Relaxed structures from a DFT study of interstitial H in amorphous In-W oxide (In:W = 5:1)

They can include metastable forms and reference structures, such as a clean host or a free molecule. Learned potentials proposed many of the starting structures, and made any amorphous part.

A periodic cell (HIn50O105W10, charge +1), relaxed in r2SCAN:
166
Lattice="13.2757 0 0 0 13.2757 0 0 0 13.2757" pbc="T T T"
In 1.383 0.056 0.089
O 3.339 10.391 0.58
In 5.262 4.139 0.779
In 0.348 2.958 0.915
O 9.343 5.596 0.914
O 11.859 6.361 1.102
O 5.904 7.893 1.144
O 1.042 9.024 1.08
O 13.142 0.931 1.269
O 3.973 5.776 1.35
O 10.192 1.522 1.397
O 11.629 9.365 1.429
O 5.426 11.899 1.52
O 3.944 2.564 1.596
O 1.151 11.694 1.674
O 9.724 11.655 1.926
O 7.376 0.928 1.98
W 2.196 10.265 2.03
W 10.609 5.356 2.161
W 4.667 7.174 2.17
O 6.504 4.215 2.412
In 12.875 8.015 2.405
O 12.061 4.132 2.518
O 1.559 3.44 2.575
O 3.359 8.318 2.602
O 9.559 3.925 2.845
O 2.079 0.817 2.962
In 7.803 2.694 2.998
In 10.802 10.309 3.139
In 0.156 13.246 3.055
W 3.055 2.343 3.219
O 0.861 6.6 3.163
O 3.352 11.077 3.191
In 8.663 12.944 3.167
O 10.568 6.542 3.46
O 1.324 9.42 3.578
In 5.038 12.278 3.618
O 5.398 6.624 3.687
O 7.049 11.764 3.839
O 4.48 1.134 3.898
In 0.503 4.704 3.865
O 12.527 11.546 3.873
In 10.849 2.697 4.007
O 3.823 3.886 4.043
O 9.358 8.942 4.148
O 9.088 1.428 4.212
O 12.086 1.072 4.269
O 11.918 8.76 4.279
In 5.733 4.609 4.369
In 2.144 7.542 4.479
O 9.776 11.656 4.58
O 6.8 2.918 4.874
In 8.02 10.332 4.933
O 2.017 2.507 4.973
O 12.521 3.714 5.173
In 0.193 10.119 5.207
W 10.315 7.698 5.323
O 6.387 8.845 5.292
In 11.437 12.594 5.457
O 9.785 3.584 5.646
O 1.58 5.607 5.613
O 8.991 6.634 5.585
O 3.779 7.997 5.717
In 5.21 1.373 5.84
O 5.043 12.375 5.772
In 0.196 1.948 5.96
O 11.684 6.551 5.986
O 0.98 8.363 6.09
O 0.235 13.185 6.067
O 5.608 5.884 6.153
In 8.324 2.41 6.357
In 2.664 3.972 6.379
W 5.594 7.695 6.375
O 4.745 3.358 6.515
O 1.936 10.887 6.614
O 7.023 0.911 6.731
O 12.204 10.911 6.71
In 11.191 4.483 6.762
O 10.179 8.755 6.824
O 7.926 10.748 6.937
O 10.427 0.236 7.039
In 0.307 6.677 7.137
In 3.441 12.241 7.184
O 3.857 0.987 7.437
In 2.609 8.998 7.363
In 6.694 12.296 7.435
O 11.89 2.398 7.458
O 7.245 4.215 7.475
O 7.184 7.545 7.481
O 1.424 2.698 7.592
In 0.406 12.192 7.839
O 4.784 8.338 7.934
W 5.476 4.223 7.988
O 3.674 4.98 8.036
O 12.666 5.09 8.151
In 8.397 9.152 8.206
O 1.959 7.253 8.427
In 11.646 9.756 8.358
O 9.264 2.141 8.527
O 9.933 5.025 8.472
O 4.987 11.607 8.492
W 10.807 1.093 8.571
In 8.015 5.954 8.65
O 12.481 7.898 8.736
O 2.143 12.699 8.931
O 12.615 0.468 9.028
In 2.622 1.549 9.068
In 13.177 3.248 9.052
O 5.765 5.71 9.144
O 5.47 3.002 9.28
O 2.942 9.69 9.276
In 3.846 6.695 9.42
O 9.904 10.179 9.421
O 13.045 10.969 9.416
O 7.153 13 9.442
In 11.205 6.381 9.548
O 9.286 7.514 9.462
O 7.174 9.957 9.737
In 5.047 9.818 9.757
O 10.263 13.058 9.796
O 11.394 2.544 9.989
O 1.554 2.995 10.222
In 9.624 3.585 10.155
In 5.219 12.929 10.233
In 0.974 7.551 10.32
In 8.529 11.746 10.251
O 7.829 4.639 10.43
In 1.97 10.994 10.529
O 3.977 1.195 10.624
O 12.918 6.004 10.73
O 4.919 7.979 10.738
In 12.284 12.491 10.784
O 2.53 6.231 10.934
In 5.945 3.954 11.149
In 9.404 8.901 11.166
O 4.104 11.3 11.18
O 10.353 5.333 11.344
O 0.941 9.266 11.415
In 2.084 4.361 11.688
O 0.885 12.267 11.719
O 8.729 10.677 11.998
O 11.22 8.179 12.103
O 11.654 0.651 12.25
O 9.154 2.784 12.159
O 4.062 3.882 12.161
O 8.144 7.639 12.191
O 11.594 11.102 12.186
In 8.471 5.605 12.315
In 6.143 7.924 12.333
O 6.004 12.775 12.289
O 9.111 0.239 12.54
In 12.137 5.37 12.515
In 3.885 1.727 12.662
O 6.043 2.442 12.746
O 6.367 5.437 12.661
O 5.774 10.021 12.761
O 1.833 2.073 12.916
In 12.805 9.602 12.89
W 10.517 1.828 12.979
H 10.897 7.9 12.978
O 11.648 3.297 13.141
In 7.297 0.876 13.212
O 0.721 4.726 13.159
W 4.833 11.487 13.169
In 9.978 11.738 13.232
O 3.484 12.992 13.253

A periodic cell (HIn50O105W10, charge +1), relaxed in HSE06:
166
Lattice="13.2757 0 0 0 13.2757 0 0 0 13.2757" pbc="T T T"
In 1.378 0.032 0.079
O 3.354 10.384 0.598
In 5.263 4.087 0.789
In 0.38 2.939 0.89
O 9.371 5.562 0.913
O 11.861 6.341 1.092
O 5.852 7.856 1.073
O 1.044 9.044 1.094
O 13.173 0.918 1.266
O 3.965 5.731 1.331
O 10.21 1.528 1.379
O 11.646 9.348 1.447
O 5.398 11.943 1.532
O 3.919 2.533 1.614
O 1.2 11.694 1.704
O 9.711 11.639 1.923
O 7.405 0.93 1.995
W 2.214 10.256 2.048
W 4.646 7.139 2.123
W 10.623 5.348 2.17
O 6.497 4.162 2.416
In 12.884 8.002 2.405
O 12.061 4.149 2.536
O 1.56 3.441 2.561
O 3.345 8.27 2.58
O 9.573 3.927 2.873
O 2.058 0.834 3.031
In 7.821 2.689 3.02
In 10.809 10.31 3.133
In 0.147 13.256 3.057
W 3.049 2.346 3.228
O 0.843 6.593 3.199
O 3.386 11.037 3.197
In 8.67 12.937 3.173
O 10.574 6.551 3.443
O 5.413 6.598 3.613
O 1.348 9.419 3.591
In 5.038 12.275 3.648
O 7.05 11.76 3.842
O 4.457 1.13 3.928
In 0.515 4.68 3.878
O 12.535 11.552 3.874
In 10.842 2.696 4.043
O 3.841 3.861 4.034
O 9.367 8.961 4.14
O 9.092 1.421 4.208
O 12.085 1.073 4.273
In 5.735 4.606 4.349
O 11.92 8.761 4.275
In 2.138 7.535 4.493
O 9.789 11.665 4.576
O 6.803 2.934 4.886
In 8.03 10.333 4.922
O 1.98 2.583 4.97
O 12.509 3.714 5.18
In 0.191 10.111 5.199
W 10.321 7.704 5.308
O 6.375 8.826 5.285
O 8.996 6.656 5.538
In 11.447 12.594 5.459
O 1.569 5.609 5.633
O 9.792 3.554 5.692
O 3.778 7.986 5.718
O 5.041 12.382 5.785
In 5.188 1.392 5.857
In 0.197 1.954 5.965
O 11.666 6.555 5.994
O 5.611 5.903 6.11
O 0.981 8.366 6.094
O 0.215 13.2 6.095
In 8.293 2.434 6.382
In 2.647 3.987 6.412
W 5.594 7.696 6.374
O 4.725 3.377 6.542
O 1.945 10.891 6.617
O 7 0.929 6.741
O 12.217 10.902 6.701
In 11.198 4.481 6.777
O 10.163 8.753 6.801
O 7.886 10.741 6.92
O 10.467 0.231 7.061
In 0.294 6.69 7.145
In 3.436 12.241 7.19
O 3.823 0.986 7.418
In 2.604 9.003 7.357
In 6.682 12.306 7.42
O 11.904 2.396 7.466
O 7.224 4.226 7.481
O 7.177 7.545 7.475
O 1.427 2.693 7.597
In 0.397 12.195 7.847
O 4.777 8.347 7.924
W 5.466 4.257 7.997
O 3.675 5.019 8.029
O 12.674 5.092 8.16
In 8.384 9.152 8.184
In 11.64 9.76 8.344
O 1.942 7.284 8.442
O 9.283 2.138 8.533
O 9.934 5.043 8.475
O 4.988 11.622 8.49
W 10.821 1.099 8.58
In 8.011 5.96 8.663
O 12.455 7.902 8.719
O 2.133 12.699 8.924
O 12.615 0.475 9.05
In 13.187 3.243 9.047
In 2.621 1.533 9.068
O 5.762 5.756 9.099
O 5.448 3.058 9.296
O 2.946 9.72 9.256
In 3.841 6.718 9.419
O 9.892 10.169 9.387
O 13.01 10.981 9.409
O 7.153 12.96 9.435
O 9.277 7.518 9.453
In 11.196 6.393 9.55
In 5.043 9.824 9.718
O 7.172 9.929 9.734
O 10.268 13.064 9.792
O 11.4 2.566 9.971
In 9.632 3.6 10.149
O 1.571 3.005 10.206
In 8.555 11.733 10.21
In 5.236 12.901 10.249
In 0.967 7.56 10.33
O 7.828 4.636 10.415
In 1.986 10.991 10.534
O 3.996 1.172 10.598
O 4.911 8.007 10.738
O 12.879 6.073 10.76
In 12.294 12.495 10.793
O 2.524 6.235 10.914
In 9.378 8.889 11.141
In 5.986 3.884 11.184
O 4.124 11.281 11.187
O 10.343 5.34 11.349
O 0.926 9.275 11.412
In 2.119 4.366 11.666
O 0.908 12.28 11.69
O 8.772 10.685 11.957
O 9.177 2.78 12.137
O 11.186 8.246 12.103
O 11.65 0.675 12.229
O 4.071 3.849 12.16
O 8.118 7.623 12.162
In 8.466 5.595 12.33
In 6.16 8.056 12.3
O 11.646 11.167 12.266
O 5.992 12.777 12.306
In 12.134 5.344 12.517
O 9.11 0.244 12.573
In 3.874 1.705 12.627
O 6.417 5.299 12.694
O 6.021 2.376 12.754
O 5.803 10.075 12.809
O 1.841 2.03 12.904
In 12.8 9.604 12.9
W 10.521 1.834 12.972
H 10.879 7.933 12.967
O 11.663 3.287 13.148
O 0.726 4.685 13.105
In 7.292 0.842 13.244
W 4.82 11.509 13.196
In 9.969 11.742 13.233
O 3.473 12.977 13.232

A periodic cell (HIn50O105W10, charge -1), relaxed in r2SCAN:
166
Lattice="13.2757 0 0 0 13.2757 0 0 0 13.2757" pbc="T T T"
W 10.992 1.444 0.271
O 3.33 10.533 0.51
O 5.895 8.103 0.7
In 5.176 4.153 0.768
In 0.406 3.269 0.915
O 1.079 9.071 1.032
O 3.974 5.914 1.135
O 12.972 1.064 1.181
O 11.919 6.514 1.25
O 11.696 9.496 1.391
O 5.3 12.188 1.496
O 3.949 2.621 1.631
O 9.019 6.39 1.577
O 1.094 11.779 1.6
O 7.55 0.95 1.838
W 4.773 7.335 1.827
W 2.16 10.358 1.941
O 9.654 11.576 1.887
O 10.5 1.267 1.961
W 10.501 5.527 2.061
O 6.526 4.183 2.331
O 12.12 4.082 2.386
In 12.919 8.098 2.409
O 3.478 8.424 2.474
O 1.631 3.581 2.594
O 9.574 3.929 2.552
O 2.001 0.904 2.77
In 7.812 2.694 2.943
In 0.11 0.032 2.981
O 0.948 6.672 3.12
In 10.829 10.34 3.127
O 3.299 11.153 3.143
In 8.666 12.939 3.127
W 3.024 2.343 3.224
O 5.61 6.702 3.254
O 1.348 9.473 3.501
O 10.764 6.372 3.595
In 5.026 12.249 3.618
In 10.908 2.736 3.808
In 0.427 4.816 3.809
O 7.05 11.731 3.815
O 4.42 1.109 3.878
O 12.559 11.596 3.852
O 9.407 8.958 4.104
O 9.044 1.431 4.207
O 3.865 3.879 4.161
In 5.777 4.717 4.202
O 11.951 8.802 4.249
O 12.15 1.127 4.299
In 2.31 7.612 4.351
O 9.798 11.699 4.558
O 6.775 2.976 4.827
O 2.029 2.404 4.923
In 8.088 10.343 4.957
O 12.557 3.753 5.156
In 0.261 10.126 5.191
W 10.344 7.689 5.3
O 6.494 8.814 5.299
O 9.822 3.584 5.45
In 11.493 12.631 5.435
O 1.686 5.6 5.531
O 8.988 6.667 5.507
O 3.883 8.064 5.663
O 4.968 12.359 5.738
In 5.175 1.363 5.809
O 5.653 5.974 5.902
O 11.711 6.615 6.025
O 1.073 8.33 5.962
In 0.168 2.022 6.056
O 0.311 13.25 6.125
In 8.368 2.328 6.163
In 2.762 3.96 6.225
W 5.693 7.699 6.398
O 6.998 0.842 6.609
O 1.92 10.827 6.58
O 12.216 10.905 6.648
O 4.769 3.282 6.656
In 11.169 4.449 6.691
O 10.132 8.776 6.791
In 0.449 6.651 7.05
O 7.841 10.681 6.974
O 10.591 0.153 7.083
In 3.292 12.278 7.092
In 2.662 8.947 7.316
O 3.804 0.972 7.431
In 6.601 12.258 7.404
O 1.479 2.877 7.537
O 7.249 4.335 7.528
O 11.872 2.467 7.609
O 7.138 7.47 7.599
In 0.236 12.241 7.896
O 4.756 8.332 7.964
W 5.566 4.098 8.096
O 4.018 5.141 8.133
O 12.741 5.128 8.064
O 9.14 2.041 8.191
O 9.972 5.101 8.268
O 2.072 7.184 8.331
In 8.341 9.1 8.298
In 11.564 9.723 8.255
O 4.819 11.58 8.402
W 10.594 1.095 8.641
O 12.587 7.944 8.623
O 2.032 12.721 8.905
In 2.407 1.622 8.977
In 8.176 5.784 9.004
O 12.473 0.367 9.128
In 11.324 6.391 9.205
In 12.856 3.4 9.295
O 2.717 9.616 9.318
O 5.647 2.897 9.396
O 9.445 7.496 9.403
O 9.84 10.169 9.411
O 12.942 10.886 9.395
O 6.974 12.893 9.415
O 6.062 5.526 9.554
In 4.205 6.745 9.566
In 4.828 9.902 9.719
O 7.018 9.92 9.809
O 10.018 13.029 9.804
O 11.11 2.319 10.093
In 5.021 13.042 10.086
O 1.364 3.078 10.219
In 1.262 7.79 10.203
In 8.302 11.63 10.414
O 3.732 1.261 10.519
In 1.844 11.13 10.523
O 11.691 4.909 10.658
In 11.978 12.29 10.732
O 5.055 8.182 10.843
O 8.308 4.525 10.879
O 2.714 6.307 10.887
H 0.165 6.525 10.861
O 3.944 11.428 11.114
In 6.18 4.05 11.218
In 9.885 8.752 11.17
In 10.144 3.631 11.36
O 1.038 9.404 11.469
In 2.134 4.455 11.603
O 0.58 12.32 11.722
O 8.299 7.478 11.842
O 11.607 7.87 11.883
O 11.241 10.643 11.896
In 6.723 8.761 11.969
O 8.549 10.092 12.044
O 4.091 3.885 12.088
O 8.471 12.716 12.227
O 5.611 13.206 12.236
In 12.218 5.95 12.458
In 3.916 1.784 12.551
O 6.118 2.508 12.736
O 5.857 10.524 12.674
O 11.22 13.164 12.694
O 9.421 2.074 12.791
O 6.394 5.348 12.843
In 12.756 9.478 12.802
O 11.972 2.805 12.886
In 8.362 5.784 12.911
O 1.826 2.25 12.952
O 0.678 4.949 12.99
In 7.399 0.927 13.055
O 10.304 4.968 13.106
W 4.695 11.782 13.148
In 1.223 0.246 13.22
In 9.746 11.374 13.185
O 3.25 13.132 13.196

A periodic cell (HIn50O105W10, charge -1), relaxed in HSE06:
166
Lattice="13.2757 0 0 0 13.2757 0 0 0 13.2757" pbc="T T T"
W 11.01 1.441 0.27
O 3.329 10.548 0.519
O 5.899 8.104 0.727
In 5.172 4.133 0.767
In 0.432 3.273 0.889
O 1.094 9.073 1.035
O 3.995 5.913 1.107
O 12.979 1.036 1.171
O 11.926 6.503 1.251
O 11.727 9.493 1.401
O 5.262 12.225 1.513
O 9.036 6.351 1.582
O 1.114 11.766 1.62
O 3.93 2.624 1.654
O 7.577 0.96 1.822
W 4.774 7.322 1.826
O 10.52 1.263 1.949
W 2.165 10.35 1.945
O 9.651 11.567 1.866
W 10.52 5.509 2.063
O 6.487 4.13 2.35
O 12.122 4.08 2.378
In 12.925 8.092 2.411
O 3.476 8.392 2.479
O 1.621 3.572 2.584
O 9.587 3.915 2.567
O 1.988 0.893 2.76
In 7.815 2.692 2.949
In 0.091 0.029 2.974
O 0.932 6.671 3.148
In 10.826 10.338 3.114
O 3.314 11.115 3.144
In 8.655 12.922 3.107
W 3.007 2.313 3.215
O 5.603 6.667 3.233
O 1.347 9.473 3.501
O 10.769 6.36 3.58
In 5.016 12.229 3.641
In 10.91 2.724 3.807
In 0.421 4.801 3.8
O 12.559 11.593 3.85
O 7.044 11.722 3.802
O 4.387 1.1 3.901
O 9.405 8.979 4.101
O 9.024 1.41 4.189
O 3.848 3.844 4.179
In 5.753 4.691 4.209
O 11.937 8.797 4.239
O 12.136 1.11 4.293
In 2.295 7.617 4.364
O 9.797 11.705 4.537
O 6.771 2.972 4.843
O 1.976 2.384 4.884
In 8.08 10.344 4.947
O 12.548 3.74 5.144
In 0.262 10.122 5.188
W 10.345 7.7 5.29
O 6.448 8.828 5.308
In 11.49 12.613 5.431
O 9.834 3.525 5.467
O 1.662 5.58 5.537
O 8.992 6.688 5.463
O 3.857 8.054 5.689
O 4.966 12.354 5.742
In 5.153 1.375 5.824
O 5.657 6.003 5.865
O 11.69 6.612 6.011
O 1.059 8.33 5.954
In 0.144 2.01 6.056
In 8.369 2.277 6.138
O 0.283 13.248 6.138
In 2.718 3.916 6.157
W 5.674 7.705 6.4
O 6.969 0.842 6.613
O 1.935 10.812 6.584
O 12.223 10.895 6.64
O 4.719 3.307 6.695
In 11.162 4.435 6.685
O 10.12 8.766 6.777
In 0.414 6.658 7.042
O 7.832 10.685 6.957
O 10.635 0.144 7.096
In 3.293 12.262 7.095
In 2.645 8.93 7.335
O 3.76 0.965 7.384
In 6.598 12.256 7.405
O 1.487 2.856 7.51
O 11.888 2.463 7.62
O 7.206 4.386 7.558
O 7.109 7.503 7.588
In 0.226 12.249 7.901
O 12.717 5.123 8.048
O 4.74 8.326 7.984
W 5.534 4.143 8.107
O 9.161 2.009 8.166
O 9.957 5.12 8.236
O 4.102 5.271 8.181
In 11.558 9.727 8.243
O 1.98 7.213 8.327
In 8.329 9.105 8.298
O 4.822 11.606 8.409
W 10.616 1.093 8.639
O 12.518 7.938 8.609
O 2.023 12.72 8.897
In 2.41 1.615 8.954
In 8.184 5.761 9.032
O 12.477 0.366 9.148
In 11.294 6.389 9.185
In 12.858 3.421 9.295
O 2.748 9.626 9.328
O 5.6 2.964 9.417
O 9.403 7.484 9.43
O 9.843 10.148 9.401
O 12.926 10.892 9.377
O 6.973 12.898 9.408
O 6.121 5.536 9.635
In 4.335 6.79 9.663
In 4.85 9.921 9.709
O 7.027 9.966 9.782
O 10.034 13.033 9.792
O 11.112 2.341 10.075
In 5.039 13.027 10.109
O 1.39 3.126 10.179
In 1.285 7.787 10.215
In 8.315 11.652 10.395
O 3.742 1.248 10.483
In 1.865 11.125 10.524
O 11.686 4.933 10.652
In 12 12.28 10.734
O 8.344 4.517 10.904
O 2.769 6.344 10.875
H 0.189 6.527 10.865
O 5.118 8.251 10.891
O 3.967 11.421 11.125
In 6.214 4.038 11.236
In 9.889 8.755 11.168
In 10.171 3.629 11.374
O 1.024 9.409 11.454
In 2.152 4.503 11.566
O 0.603 12.319 11.709
O 8.322 7.524 11.932
O 11.603 7.877 11.897
O 11.255 10.655 11.912
In 6.758 8.81 12.033
O 8.566 10.123 12.013
O 4.078 3.887 12.102
O 8.473 12.735 12.21
O 5.619 13.191 12.244
In 3.885 1.792 12.501
In 12.217 5.957 12.457
O 6.096 2.485 12.715
O 5.868 10.545 12.746
O 11.227 13.173 12.687
O 9.45 2.071 12.794
In 12.756 9.469 12.802
O 1.815 2.219 12.94
O 11.992 2.794 12.896
O 0.681 4.939 12.947
O 6.437 5.295 12.872
In 8.386 5.788 12.912
In 7.395 0.927 13.053
O 10.322 4.965 13.107
In 1.228 0.228 13.219
In 9.747 11.402 13.165
W 4.694 11.795 13.17
O 3.255 13.143 13.169

A periodic cell (In50O105W10), relaxed in r2SCAN:
165
Lattice="13.2757 0 0 0 13.2757 0 0 0 13.2757" pbc="T T T"
W 10.961 1.437 0.255
O 3.31 10.526 0.512
O 5.894 8.049 0.687
In 5.146 4.134 0.783
In 0.372 3.246 0.946
O 1.071 9.046 1.047
O 3.95 5.897 1.139
O 12.962 1.054 1.189
O 11.85 6.519 1.321
O 11.68 9.46 1.403
O 5.298 12.153 1.502
O 3.919 2.605 1.636
O 8.992 6.357 1.618
O 1.083 11.759 1.613
O 7.536 0.925 1.845
W 4.765 7.312 1.827
O 10.476 1.275 1.946
O 9.663 11.555 1.913
W 2.16 10.345 1.951
W 10.461 5.505 2.151
O 12.08 4.081 2.408
O 6.494 4.154 2.351
In 12.923 8.091 2.441
O 3.477 8.417 2.463
O 1.605 3.555 2.609
O 9.535 3.907 2.6
O 1.982 0.88 2.779
In 0.086 0.009 2.987
In 7.774 2.661 2.965
O 0.939 6.647 3.137
O 3.295 11.138 3.15
In 8.656 12.914 3.138
W 3.01 2.317 3.235
In 10.82 10.31 3.153
O 5.588 6.675 3.264
O 1.344 9.451 3.51
In 5.024 12.231 3.628
O 10.719 6.329 3.688
In 10.879 2.705 3.831
In 0.419 4.79 3.829
O 7.045 11.706 3.83
O 4.407 1.087 3.884
O 12.545 11.569 3.868
O 9.024 1.407 4.221
O 3.849 3.844 4.173
In 5.752 4.7 4.227
O 9.407 8.931 4.171
O 12.125 1.099 4.308
In 2.318 7.594 4.341
O 11.944 8.775 4.275
O 9.785 11.673 4.583
O 2.01 2.377 4.938
O 6.75 2.952 4.854
In 8.074 10.328 4.987
O 12.536 3.737 5.169
In 0.26 10.11 5.202
O 6.509 8.775 5.324
W 10.344 7.678 5.363
O 9.801 3.563 5.478
O 1.691 5.559 5.539
In 11.48 12.6 5.458
O 8.99 6.662 5.613
O 3.894 8.043 5.644
O 4.974 12.346 5.747
In 5.178 1.364 5.813
O 5.627 5.947 5.947
In 0.149 1.993 6.049
O 1.071 8.304 5.966
O 11.721 6.611 6.09
O 0.287 13.222 6.136
In 8.355 2.303 6.188
In 2.749 3.916 6.253
W 5.696 7.677 6.429
O 6.986 0.826 6.64
O 1.933 10.821 6.551
O 4.761 3.284 6.68
In 11.155 4.423 6.715
O 12.226 10.873 6.681
O 10.166 8.763 6.864
In 0.481 6.599 7.031
O 7.83 10.643 7.011
O 10.585 0.115 7.118
In 3.292 12.272 7.088
In 2.694 8.958 7.257
O 3.786 0.969 7.415
In 6.592 12.232 7.409
O 11.858 2.438 7.601
O 1.438 2.845 7.558
O 7.227 4.333 7.569
O 7.137 7.442 7.641
In 0.223 12.237 7.917
O 4.744 8.339 7.959
W 5.544 4.083 8.141
O 12.746 5.12 8.082
O 9.133 2.015 8.218
O 3.928 5.053 8.213
O 9.972 5.049 8.325
O 2.107 7.192 8.292
In 8.341 9.075 8.341
In 11.573 9.708 8.299
O 4.806 11.547 8.411
W 10.591 1.076 8.661
O 12.659 7.922 8.762
O 2.03 12.709 8.906
In 2.42 1.602 8.982
In 8.154 5.771 9.01
O 12.474 0.36 9.158
In 11.315 6.363 9.218
In 12.897 3.355 9.258
O 2.654 9.627 9.289
O 5.659 2.854 9.407
O 9.462 7.47 9.436
O 12.944 10.872 9.424
O 6.984 12.826 9.426
O 9.841 10.143 9.451
O 5.985 5.516 9.571
In 4.02 6.674 9.606
In 4.798 9.845 9.712
O 10.027 13.022 9.844
O 6.987 9.84 9.869
O 11.125 2.349 10.083
In 1.226 8 10.055
In 5.035 13 10.098
O 1.372 3.03 10.233
O 3.747 1.224 10.52
In 1.861 11.176 10.545
In 8.302 11.591 10.455
O 11.813 4.955 10.701
O 2.32 6.318 10.82
O 4.953 8.103 10.84
In 11.975 12.275 10.765
O 8.293 4.528 10.875
O 3.946 11.386 11.113
In 6.166 4.034 11.224
In 9.936 8.717 11.212
In 10.158 3.66 11.323
O 1.053 9.419 11.494
In 2.06 4.4 11.649
O 0.579 12.323 11.748
O 11.775 7.797 11.775
O 8.323 7.465 11.882
In 6.7 8.711 11.929
O 11.253 10.588 11.925
O 4.055 3.915 12.065
O 8.569 10.056 12.057
O 5.632 13.149 12.234
O 8.464 12.683 12.263
In 3.898 1.785 12.539
In 12.132 5.894 12.58
O 6.067 2.478 12.735
O 5.834 10.462 12.684
O 11.211 13.14 12.707
O 9.406 2.06 12.755
In 12.784 9.463 12.841
O 11.955 2.8 12.894
O 6.372 5.317 12.856
In 8.329 5.766 12.949
O 1.813 2.265 12.959
O 0.632 4.962 13.036
In 7.387 0.911 13.061
O 10.255 4.933 13.103
In 9.747 11.342 13.212
W 4.703 11.752 13.151
O 3.259 13.125 13.185
In 1.231 0.242 13.254

A periodic cell (HIn50O105W10, charge +1), relaxed in r2SCAN:
166
Lattice="13.2757 0 0 0 13.2757 0 0 0 13.2757" pbc="T T T"
In 1.205 0.131 0.008
In 9.937 11.555 0.036
O 3.285 10.431 0.58
In 5.275 4.105 0.785
O 5.849 7.908 0.767
In 0.286 3.073 0.92
O 9.46 5.562 0.887
O 0.855 9.121 1.088
O 10.07 1.32 1.241
O 3.985 5.771 1.234
H 10.729 8.589 1.151
O 13.077 1.011 1.293
O 11.901 6.436 1.259
O 11.381 9.253 1.422
O 3.942 2.513 1.579
O 5.229 12.12 1.598
O 1.156 11.758 1.713
W 4.709 7.232 1.916
O 7.395 0.904 1.951
W 2.193 10.318 2.046
O 9.782 11.626 2.008
W 10.638 5.32 2.204
O 6.538 4.168 2.404
O 3.379 8.347 2.449
O 1.617 3.491 2.501
O 12.11 4.125 2.518
In 12.939 7.985 2.45
O 9.593 3.842 2.806
In 7.789 2.651 3.03
In 0.146 0.008 3.055
O 2.05 0.87 3.05
W 3.064 2.389 3.201
O 0.933 6.547 3.187
O 3.311 11.09 3.23
In 8.639 12.925 3.176
In 10.767 10.308 3.294
O 5.514 6.679 3.406
O 10.464 6.472 3.529
O 1.333 9.378 3.541
In 5.018 12.318 3.7
O 7.035 11.73 3.849
In 0.602 4.639 3.932
O 12.519 11.547 3.873
O 4.451 1.169 3.95
O 3.882 3.892 3.996
In 10.831 2.678 4.056
O 9.075 1.399 4.219
O 11.928 8.754 4.231
O 9.324 8.934 4.223
O 12.071 1.064 4.287
In 5.771 4.698 4.293
In 2.248 7.529 4.422
O 9.745 11.668 4.668
O 1.915 2.717 4.948
O 6.785 2.963 4.903
In 8.005 10.361 5.047
O 12.485 3.716 5.172
In 0.235 10.13 5.188
O 6.41 8.874 5.292
W 10.27 7.666 5.374
In 11.45 12.612 5.485
O 1.632 5.638 5.644
O 9.76 3.592 5.654
O 8.966 6.605 5.719
O 3.829 8.04 5.68
O 5.063 12.411 5.818
In 5.193 1.429 5.878
In 0.194 1.981 6.012
O 5.64 5.963 6.048
O 11.683 6.58 5.977
O 1.018 8.364 6.026
O 0.228 13.217 6.098
In 8.281 2.492 6.435
W 5.64 7.74 6.398
O 4.729 3.418 6.55
In 2.656 4.011 6.473
O 1.933 10.921 6.558
O 12.211 10.894 6.686
O 6.986 0.986 6.83
In 11.19 4.478 6.751
O 10.17 8.757 6.852
O 10.427 0.247 7.054
In 0.346 6.702 7.1
O 7.874 10.717 7.073
In 3.436 12.256 7.209
In 2.622 9.003 7.302
O 3.763 1.029 7.398
O 11.896 2.413 7.522
O 7.239 4.268 7.475
O 7.189 7.6 7.536
In 6.762 12.368 7.535
O 1.395 2.749 7.636
In 0.404 12.164 7.841
O 4.772 8.372 7.936
W 5.474 4.264 8.029
O 3.702 5.044 8.093
O 12.693 5.104 8.059
In 11.606 9.722 8.316
O 2.007 7.29 8.414
In 8.362 9.179 8.421
O 9.274 2.142 8.547
O 9.963 4.999 8.472
O 5.013 11.701 8.512
W 10.818 1.079 8.598
In 8.06 5.963 8.663
O 12.499 7.878 8.704
O 12.59 0.398 9.042
O 2.112 12.719 8.957
In 2.57 1.573 9.072
In 13.153 3.361 9.141
O 5.805 5.766 9.139
O 2.936 9.882 9.118
O 5.481 3.021 9.296
O 13.018 10.903 9.393
In 11.243 6.348 9.52
In 3.916 6.772 9.517
O 9.347 7.51 9.472
O 9.93 10.178 9.522
O 7.177 12.936 9.573
In 4.956 9.883 9.693
O 10.24 13.033 9.801
O 7.082 9.89 9.992
O 11.405 2.508 10.056
In 9.644 3.577 10.176
O 1.548 3.021 10.25
In 0.937 7.478 10.254
In 5.205 12.97 10.273
O 7.86 4.629 10.41
In 1.988 11.029 10.533
In 8.537 11.762 10.548
O 3.935 1.221 10.608
O 13.001 5.771 10.585
In 12.18 12.336 10.746
O 4.979 8.11 10.792
O 2.538 6.261 10.946
In 5.987 3.887 11.188
O 4.073 11.329 11.207
In 9.873 8.816 11.285
O 1.141 9.208 11.319
O 10.371 5.32 11.365
In 2.043 4.409 11.72
O 0.738 12.089 11.806
O 11.669 7.923 11.913
In 6.58 8.621 12.017
O 9.12 2.497 12.06
O 8.72 10.364 12.125
O 11.454 10.835 12.108
O 4.038 3.882 12.157
O 8.353 7.668 12.18
O 11.646 0.46 12.25
In 8.469 5.64 12.321
O 5.864 12.939 12.351
O 8.954 13.131 12.366
In 12.126 5.781 12.498
In 3.818 1.766 12.644
O 6.006 2.381 12.748
O 6.505 5.19 12.727
In 12.923 9.497 12.691
W 10.583 1.754 12.908
O 1.746 2.14 12.91
O 5.842 10.318 12.918
O 11.609 3.21 13.144
O 0.606 4.837 13.131
In 7.386 0.915 13.168
W 4.726 11.673 13.229
O 3.303 13.045 13.193
